DFT results

With r²SCAN with HSE06 band edges, we obtain for a N-site vacancy in c-trihafnium tetranitride (remark: further charges may be stable) a PL FWHM (300 K, electron capture, initial charge +2) of 0.37 eV.